Simulation summary

r²SCAN with half a core hole run on a-InGaZnO₄ (cooling rate 3 K/ps), O atom (neighbours Ga at 1.85 Å (which has 4 O), In at 2.02 Å (5 O), In at 2.13 Å (5 O)), undefected host, quenched structure no. 8, broadening width 1 eV, energies corrected to reproduce the experimental peak in ZnO (remark: not checked against measurements; a learned potential made the glass) finished: peak cross-section of the O K-edge absorption (1st of 2 peaks) = 1.02 Mb, peak cross-section of the O K-edge absorption (2nd of 2 peaks) = 0.99 Mb
LAK with a full core hole on r²SCAN geometries run on In-Ga-Zn oxide (amorphous, 2:3:1 metal atomic ratio), O atom (neighbours Ga at 1.84 Å (which has 4 O), Ga at 1.97 Å (5 O), In at 2.09 Å (6 O)), undefected host, quenched structure no. 8, broadening width 1 eV, energies corrected to reproduce the experimental peak in ZnO (remark: not checked against measurements; a learned potential made the glass) finished: peak cross-section of the O K-edge absorption (1st of 2 peaks) = 1.29 Mb, peak cross-section of the O K-edge absorption (2nd of 2 peaks) = 0.95 Mb